Calculated properties

low-cristobalite SiO₂(101) carrying 4.9 single silanol (≡Si–OH) sites per nm², etch step (*O)3Hf(OH) + HF(g) + H2O(g) → (*O)3HfF + H2O(g) + H2O(g) (HF replacing OH, with H2O as the proton's relay; Hf in place of the reacting Si atom), 1.63 nm² slab model
functional: rev-vdW-DF2//r2SCAN+rVV10
remark: not checked against measurements
reaction energy (from the separated reactants to the separated products): -0.47 eV
reaction energy (from the separated reactants to the adsorbed products, before desorption): -1.52 eV
desorption energy of both gaseous products: 1.05 eV

clean molybdenum (110) surface, reaction MoCl5 → MoCl4* + Cl* at a full inhibitor layer of isopropanol (bound by iPrOH → C3H7O* + ½ H2; 3.9 per nm²), less one molecule per cell,, slab cell with a surface area of 1.54 nm²
functional: rev-vdW-DF2//r2SCAN+rVV10
remark: not checked against measurements; other bonds change too; the inhibitors move aside, over an unknown barrier
reaction energy (from the separated reactants to the adsorbed products): -6.17 eV

the reaction CCHCHO* + O* → CCHCO* + OH* on Ir(111)
functional: rev-vdW-DF2
remark: not checked against measurements
reaction energy (each species adsorbed separately): 0.18 eV

a-Ta₂O₅ (4.7 OH/nm²), reaction BuPO3H2 → PC4H10O3* + H* (BuPO3H2 = butylphosphonic acid), slab cell with a surface area of 1.27 nm²
functional: rev-vdW-DF2//r2SCAN+rVV10
remark: not checked against measurements; one patch of a glass that a learned potential made; the slab has a lower form
reaction energy (from the separated reactants to the adsorbed products, with the surface annealed): -2.34 eV

reaction Ti(N(CH3)2)2* + H* → Ti(N(CH3)2)* + HN(CH3)2* on Si/Ti-terminated C54-TiSi2(131) (axes a < b < c)
functional: rev-vdW-DF2
remark: this method puts whole depositions too far uphill
reaction energy (each species adsorbed separately): 0.86 eV

dissociation of adsorbed SiBrI₂ into SiI₂* and Br* on Si-terminated t-MoSi₂(112) (tetragonal)
functional: rev-vdW-DF2
remark: not checked against measurements; a pose with a barely broken bond is lower
reaction energy (each species adsorbed separately): -0.48 eV

formation of Al(N(CH₃)₂)* and acac* from Al(N(CH₃)₂)(acac)* on the Al/Co-terminated (110) facet of CoAl, acac: acetylacetonate
functional: rev-vdW-DF2
remark: this method puts whole depositions too far uphill
reaction energy (each species adsorbed separately): 0.62 eV

Ti(NH)I₃* → TiI₃* + NH* on N/Ti-terminated TiN(100)
functional: optB88-vdW//rev-vdW-DF2
remark: this method puts whole depositions too far uphill
reaction energy (each species adsorbed separately): 1.94 eV

the reaction CH3CH2OH* → CH3CH2O* + H* on Ru(0001) precovered with 1.9 (EtCp) per nm², 1.59 nm² cell
functional: r2SCAN+rVV10//rev-vdW-DF2
remark: not checked against measurements
reaction energy (each species adsorbed separately): -0.79 eV

reaction Ti(N(CH3)2)2Cl* → Ti(N(CH3)2)Cl* + N(CH3)2* on Al-terminated Al3Ti(110)
functional: rev-vdW-DF2
remark: this method puts whole depositions too far uphill; the program warned about an electronic state
reaction energy (each species adsorbed separately): 0.09 eV

a-Si₃N₄ with 4.3 NH₂/nm² and 4.3 NH/nm², reaction [C6H4N3]* + Mo(CO)6 → [C6H4N3]Mo(CO)5* + CO at a full inhibitor layer of benzotriazole (bound by benzotriazole + NH2* → C6H4N3* + NH3; 3.4 per nm²), less one molecule per cell,, slab cell with a surface area of 1.16 nm²
functional: HSE06-D3(BJ)//r2SCAN+rVV10
remark: not checked against measurements; its edge-sharing tetrahedra may be unusually reactive; one patch of a glass that a learned potential made; the slab has a lower form
reaction energy (from the separated reactants to the adsorbed products): 0.32 eV

the reaction BO* → B* + O* on Ni-terminated δ-Ni2Si(100) (axes b < a < c)
functional: optB88-vdW//rev-vdW-DF2
remark: not checked against measurements
reaction energy (each species adsorbed separately): 1.41 eV

elementary step *Al(N(CH₃)₂)Br → *Al(N(CH₃)₂) + *Br on the Al termination of Al₃Ta(110)
functional: rev-vdW-DF2
remark: this method puts whole depositions too far uphill
reaction energy (each species adsorbed separately): 0.70 eV

the reaction CO* → C* + O* on Si-terminated tetragonal WSi2(112)
functional: RPBE//rev-vdW-DF2
remark: not checked against measurements; the surface itself rearranges
reaction energy (each species adsorbed separately): -0.42 eV

hydroxylated monoclinic ZrO₂(-111) with 4.5 bridging OH nm⁻², reaction Hf(NMe2)4 → Hf(NMe2)3* + NMe2* (Hf(NMe2)4 = tetrakis(dimethylamido)hafnium), slab cell with a surface area of 1.33 nm²
functional: rev-vdW-DF2//r2SCAN+rVV10
remark: not checked against measurements
reaction energy (from the separated reactants to the adsorbed products): -1.99 eV

CoO(CH₂CHCH₂)* → Co(CH₂CHCH₂)* + O* on Co(0001)
functional: r2SCAN+rVV10//rev-vdW-DF2
remark: this method puts whole depositions too far uphill
reaction energy (each species adsorbed separately): 0.39 eV